First-principles data

r²SCAN on r²SCAN+rVV10 geometries run on clean Ge(100)-p(2×2) with buckled dimers, surface Ge atom (bonded to 3 Ge, and to O of the adsorbate; 0.7 Å below the adsorbate-free surface's top heavy atom) beside intact adsorbed AlMe2(OiPr), coverage 0.78 per nm² finished: net Bader charge of the germanium atom in the ground state = 0.40 e, Ge Bader charge (core-hole state, incl. hole charge) = 0.21 e